the gas-phase reaction Sb(OiPr)3 → SbH(OiPr)2 + Me2CO by ωB97M(2)//PBE0-D3(BJ) (remark: not checked against measurements) => activation enthalpy at 298 K (one step) 173.7 kJ/mol
wz-ZnO with In and compensating vacancies on 12.5% and 6.25% of the cation lattice sites, respectively, fully relaxed, single Zn39In6O48 SQS by r2SCAN+rVV10 (remark: not checked against measurements) => electromechanical coupling kt² 13.0 %
ring cleavage of surface-bound cyclo[CCCH(O)CCHCH] to give the open-chain species CCHCHCCCHO* on Mo(111) by RPBE//rev-vdW-DF2 (remark: not checked against measurements) => reaction energy (each species adsorbed separately) -1.21 eV
amorphous Si3N4 with surface densities of 4.3 NH2 and 4.3 NH per nm², reaction Ru(chd)(CO)3 → Ru(chd)(CO)2* + CO (Ru(chd)(CO)3 = tricarbonyl(1,3-cyclohexadiene)ruthenium) at a full inhibitor layer of butanal (bound by butanal → C4H8O*; 0.9 per nm²), 1.16 nm² surface unit cell by rev-vdW-DF2//r2SCAN+rVV10 (remark: not checked against measurements; its edge-sharing tetrahedra may be unusually reactive; one patch of a glass that a learned potential made; the slab has a lower form) => reaction energy (from the separated reactants to the adsorbed products) 0.31 eV, reaction energy (from the separated reactants to the separated products) 0.50 eV
gas-phase reaction CrO2(NH2)2 → CrO2(NH2) + NH2 by a collision-limit estimate on PBE0-D3(BJ) (remark: not checked against measurements) => log10 of an upper bound on the high-pressure rate constant in s⁻¹ (200 °C) -9.4, log10 of an upper bound on the high-pressure rate constant in s⁻¹ (300 °C) -4.6, log10 of an upper bound on the high-pressure rate constant in s⁻¹ (400 °C) -1.3
[Rh(OH)3(H2O)3] in water, geometry: octahedral, multiplicity: 1 by B3LYP-D4/C-PCM with no outer waters => O-H bond length of the most positive H 0.972 Å, zero-point energy 302.2 kJ/mol, coordination number of Rh 6
clean Si(001)-2×1 with one Ge atom at the nearest top-layer site of the same type, not bonded to the site, reaction BH3(g) → BH2* + H* (dissociative adsorption) at the two atoms of one dimer (bare Si and bare Si), surface cell area 2.36 nm² by r2SCAN+rVV10 (remark: not checked against measurements) => adsorption energy before reaction (negative if bound) -2.18 eV, reaction energy (from the separated reactants to the product) -2.13 eV
diamond cubic silicon, Rh interstitial defect, net charge 0, spin state S = 1/2, defect symmetry ~C2v by DFT-HSE06 (remark: sensitive to the k-mesh) => net spin on all the Rh atoms 0.49 electrons, net spin on all the Si atoms 0.51 electrons
low-density non-crystalline InGaZnO4 (mass density 5.24 g/cm³), In atom (bonded to 6 O; 3.13 Å from the defect) at interstitial H (charge -1; as a hydroxyl; nearest metals Ga at 2.5 Å, Zn at 2.5 Å, In at 2.7 Å, Zn at 3.0 Å and In at 3.1 Å) by LAK on r2SCAN geometries (remark: such values missed their lab check, which had only other elements; a learned potential made the glass; it may ionize in a larger cell; metals trap two of the electrons, and in HSE06 such forms are almost never as stable as charge +1; includes a lasting rearrangement of the glass; the sign means little, as η is near 1) => quadrupole coupling C_Q of ¹¹⁵In 155 MHz
clean (111) facet of Pt, MoCl5 adsorbed on a full inhibitor layer of 3-hexyne (bound by hexyne → C6H9* + ½ H2; 3.0 per nm²), 1.67 nm² surface unit cell by transition-state theory on optB88-vdW//r2SCAN+rVV10 (remark: not checked against measurements; each molecule is taken to wait as the bound ion; the adsorbed precursor is ionized, so this holds only at about one per cell; with estimated vibrations) => Arrhenius activation energy of molecular desorption (400 °C) 1.51 eV, log10 of the rate constant of molecular desorption in s⁻¹ (250 °C) 2.2, log10 of the rate constant of molecular desorption in s⁻¹ (400 °C) 5.5, log10 of the rate constant of molecular desorption in s⁻¹ (550 °C) 7.6
diamond (carbon), Ce at a substitutional site, 1×10²⁰ cm⁻³ of defects in the +2 charge state, neglecting phonon-carrier scattering by HSE06 (partly with r2SCAN force constants) + T-matrix and Boltzmann transport (remark: the same calculation in r2SCAN missed its lab check on dopants that give free carriers; from a small supercell, whose images affect the defect strongly) => mean phonon-defect scattering rate (4 THz) 22 ns⁻¹, mean phonon-defect scattering rate (6 THz) 310 ns⁻¹, mean phonon-defect scattering rate (8 THz) 360 ns⁻¹, mean phonon-defect scattering rate (12 THz) 79 ns⁻¹, mean phonon-defect scattering rate (16 THz) 140 ns⁻¹, mean phonon-defect scattering rate (24 THz) 160 ns⁻¹
reaction [WO3(O2)]²⁻ + H2O2 ⇌ [WO(O2)2(OH)2]²⁻ in aqueous solution, ligand, in any protonation state: peroxide by ωB97M-V/SMD//B3LYP-D4 with no outer waters (remark: not checked against measurements, and ωB97M-V/SMD's mean absolute error on binding constants is 8.1 log units) => log10 of the equilibrium constant at 25 °C 2.9, standard Gibbs energy of reaction at 25 °C -16.8 kJ/mol
dissociation of adsorbed CHCHCCH into adsorbed CHCHC and CH on Ni/Si-terminated NiSi(010) (lattice parameters b < a < c) by harmonic transition-state theory on rev-vdW-DF2 (remark: this method missed its lab check on barriers; a much lower path may exist) => log10 of the forward rate constant in s⁻¹ (200 °C) -5.6, log10 of the forward rate constant in s⁻¹ (300 °C) -2.4, log10 of the forward rate constant in s⁻¹ (400 °C) -0.1, log10 of the backward rate constant in s⁻¹ (300 °C, per site at unit coverages) -3.4
tantalum disilicide (P6222), randomly placed Ta vacancies, concentration 17% on the tantalum sublattice, 5.8 per 100 sites overall by DFT-PBEsol => density of states at the Fermi level 0.29 states/(eV atom)
the gas-phase ion-pair formation e⁻ + SnH2(OMe2) → SnH(OMe2)⁺ + H⁻ + e⁻ by B2GP-PLYP-D3(BJ)//ωB97X-D3(BJ) (remark: not checked against measurements) => thermochemical threshold energy at 0 K 8.04 eV
HNEtMe adsorbed on Ir(111), with a quarter layer of O in fcc hollows (2×2), not dissociated, surface concentration 0.98E14 cm-2 by r2SCAN+rVV10 (remark: not checked against measurements) => adsorption energy (negative if bound) -1.83 eV